When interstitial Ga in zinc-blende GaP [F-43m] (charge 0, spin 1/2, about Cs symmetry, nucleus: P with 4 Ga at 2.36 to 2.38 Å, 3.45 Å from the atom with the most spin, mean of 2 alike) is calculated with HSE (remark: this charge is never the stable one; the state is in doubt; the isotropic part lacks core polarization), the weakest principal phosphorus-31 hyperfine coupling is 54.7 MHz, the ³¹P principal hyperfine coupling constant (intermediate in magnitude) is 55.4 MHz and the ³¹P principal hyperfine coupling constant (largest in magnitude) is 63.8 MHz.